Simulation summary

One He atom captured by the Pd monovacancy in Pd2Si (space group P-62m, hexagonal) (lowest in energy of the symmetry-distinct Pd sites) was studied in PBEsol on rescaled r²SCAN geometries (remark: not checked against measurements), where its common logarithm of the vacancy content per matrix atom that puts half of the He in He–vacancy complexes at 100 °C equals -24.1, its common logarithm of the vacancy content per matrix atom that puts half of the He in He–vacancy complexes at 400 °C equals -13.6 and its common logarithm of the vacancy content per matrix atom that puts half of the He in He–vacancy complexes at 800 °C equals -8.8.